DFT results

Within LDA+U, anatase (O2Ti) ((100) biaxial strain, ε∥ = +1.6%, ε⊥ = 0) is found to have a me* of 0.65 mₑ. Measurements on unstrained O2Ti (anatase, I41/amd) find an electron mass of 1 m_e (approximate).

Cs2PbSe3 in C2/m (on the lattice of Cs2SnSe3) was studied in PBEsol (remark: doubtful), where its me* equals 0.33 mₑ.

Within PBE+D3, CCaO3 in Pnma, orthorhombic (under biaxial strain of +0.8% in the (001) plane) is found to have a me* of 1.34 mₑ.

Cd2MgSe4Zn in I-4, tetragonal ((001) biaxial strain, ε∥ = +2.4%, ε⊥ = 0) was studied in PBE, where its me* equals 0.10 mₑ.

Mg3O5Zn2 in R-3m, rhombohedral was studied in r2SCAN+rVV10, where its me* equals 0.32 mₑ.

Within r²SCAN, LaYNb2O8 in P2 (-0.75% biaxial strain in the (100) plane) is found to have a me* of 1.84 mₑ.

SSeW in Cm, monoclinic (under biaxial strain of +0.8% in the (100) plane) was studied in LDA (remark: doubtful), where its me* equals 0.48 mₑ.

Within mBJ, calcite-type CO3Zn (under biaxial strain of -3% in the (10-10) plane) is found to have a me* of 0.93 mₑ.

Within WC, defect chalcopyrite HgGa2Se4 in I-4 (-3% biaxial strain in the (110) plane) is found to have a me* of 0.11 mₑ.

As2Ga5P3 in R3m, rhombohedral was studied in PBE, where its me* equals 0.06 mₑ.

Within PBEsol, Ruddlesden-Popper Sr2SnO4 in I4/mmm (-1.6% biaxial strain in the (110) plane) is found to have a me* of 0.36 mₑ.

Within rev-vdW-DF2, GeSSeSn in Pmc21, orthorhombic (remark: doubtful) is found to have a me* of 0.30 mₑ.

Within PBEsol, Se3W in P4/ncc, tetragonal is found to have a me* of 0.32 mₑ.

Al3N8Ta3 in P-6, hexagonal was studied in PBE, where its me* equals 0.86 mₑ.

Mg2Cd3Zn3O8 in P3m1 (+1.2% biaxial strain in the (11-20) plane) was studied in PBEsol (remark: doubtful: the gap is so narrow that the bands may be inverted), where its me* equals 0.12 mₑ.

Within PBE+D3(BJ), CdO2Sn in P4mm, tetragonal (under 6 GPa) (remark: doubtful: the gap is so narrow that the bands may be inverted) is found to have a me* of 0.67 mₑ.

BLiS2 in P3m1, trigonal was studied in rev-vdW-DF2 (remark: doubtful: the k-points may have missed a band edge, or a crossing of bands), where its me* equals 0.42 mₑ.

AlNaO6Si2 jadeite was studied in r²SCAN, where its me* equals 0.44 mₑ.

Within r²SCAN, Ge9Si in R3m (remark: doubtful) is found to have a me* of 0.05 mₑ.

Within PBEsol, Sr2TiZrO6 in I4/m (remark: doubtful) is found to have a me* of 0.76 mₑ.

Within PBE, AlO3Y in R32, rhombohedral (uniaxial [1-100] strain of +2.4%) is found to have a me* of 0.49 mₑ.

MgCdZn2S4 in Pm was studied in PBE, where its me* equals 0.18 mₑ.

Within PBEsol, hexagonal LiO in P63/mmc (-1.5% biaxial strain in the (0001) plane) is found to have a me* of 0.89 mₑ.

Within LDA, LaScAl2O6 in R32 is found to have a me* of 2.01 mₑ.